{"compound": "a-InGaZnO₄ at a low density of 4.75 g/cm³", "system": "O atom (bonded to 2 In and 1 Ga; 3.99 Å from the defect) at an O vacancy holding two H (charge +2; as one H on metal and a hydroxyl; the missing O was bonded to 1 Ga and 2 Zn; nearest metals Ga at 1.8 Å, Zn at 2.5 Å, Zn at 2.8 Å, In at 3.1 Å and Ga at 3.7 Å)", "method": "LAK on r²SCAN geometries", "remark": "such values missed their lab check; a learned potential made the glass", "¹⁷O quadrupole coupling C_Q (eQV_zz/h) [MHz]": 4.08}